{"compound": "wurtzite aluminum nitride", "space_group": "P6₃mc", "system": "aluminum-site titanium, charge 0, spin 1/2, about Cs symmetry, nucleus: Al with 4 N at 1.87 to 1.90 Å, 3.13 Å from the atom with the most spin, mean of 2 alike", "method": "DD-PBE0 on HSE06 geometries", "remark": "the isotropic part lacks core polarization", "isotropic ²⁷Al hyperfine coupling a [MHz]": 10.6, "axial ²⁷Al hyperfine coupling b (A∥ = a + 2b) [MHz]": 0.99}
{"compound": "theta-alumina", "space_group": "C2/m", "system": "magnesium–hafnium defect pair (Mg_{Al}–Hf_{Al}), charge +1, spin 1/2, on the Al site with 6 O at a mean 1.93 Å and the Al site with 6 O at a mean 1.93 Å, about C1 symmetry, nucleus: Al with 4 O at 1.73 to 1.83 Å, 1.83 Å from the atom with the most spin", "method": "PBEsol on HSE06 geometries", "remark": "HSE06, which gave the structure, may spread the hole too far; the isotropic part lacks core polarization", "isotropic ²⁷Al hyperfine coupling a [MHz]": -14.0, "axial ²⁷Al hyperfine coupling b (A∥ = a + 2b) [MHz]": 0.61}